We ran r2SCAN on tetragonal Mg5Zr4 in I4/mmm, #139 and found that its formation energy is 0.01 eV/atom.
When monoclinic Cr2ScTe4 in C2/m, #12 is calculated with r2SCAN+rVV10, the shear modulus is 29.9 GPa, the Young's modulus is 75.4 GPa, the Poisson ratio is 0.26, the density is 5.96 g/cm³, the hydrostatic bulk modulus is 52.7 GPa and the universal anisotropy index is 0.14.